TaWS₂Se₂ [P3m1, no. 156]
functional: r2SCAN
near-Fermi-level density of states (DOS, window half-width ≈ 0.4 eV): 0.339 states/eV per atom